Calculated properties

optB88-vdW run on TiGe2 [I4/mmm, no. 139] finished: calculated E_gap = 0.00 eV; vs measured: TiGe2 (Fddd): band gap 0 eV (metallic, no gap)
PBE run on In3YN4 [Pmmm, no. 47] (remark: doubtful: it includes the strain energy of another functional's geometry) finished: enthalpy of formation = -0.17 eV/atom
GFN1-xTB (tight binding) run on ordered Ga0.875Al0.125As [Cm, no. 8], biaxially strained by -1% in the (100) plane finished: total energy per atom referenced to zero strain = 1.516 meV/atom, avg. in-plane stress (+ = tension) = -1.118 GPa
B3LYP run on NbBiLi2O6 [Amm2, no. 38], uniaxial strain ∥ [010]: -3% finished: calculated E_gap = 2.04 eV
SCAN run on Nb2PbCaO6 [Amm2, no. 38] (remark: doubtful: it includes the strain energy of another functional's geometry) finished: enthalpy of formation = -2.54 eV/atom
optB88-vdW run on CoNiSi4 [R-3m], +1.5% uniaxial strain along [11-20] finished: calculated E_gap = 0.00 eV
SCAN run on Al3PN2 [Cmc2_1, no. 36] (remark: doubtful) finished: harmonic mean of the directional hole effective masses = 1.012 mₑ
PBEsol run on AlInCdO4 [R3m, no. 160], biaxially strained by -0.8% in the (11-20) plane finished: electron effective mass m* = 0.22 mₑ
PBEsol run on PdRh [R-3m, no. 166] finished: DOS near EF (about ±0.2 eV) = 1.714 states/eV per atom, mean Fermi speed = 3.326 10⁵ m/s
PET-MAD-S 1.6 (machine-learned potential) run on zinc-blende BiGa finished: mean atomic volume = 32.1 Å3/atom
PBEsol run on Al5P2As2Sb [I-4m2], on the lattice of Ga5P2As2Sb (remark: doubtful) finished: harmonic mean of the directional hole effective masses = 0.422 mₑ
PET-OMat-S (machine-learned potential) run on Li2SnWO6 [R3] finished: mean atomic volume = 10.9 Å3/atom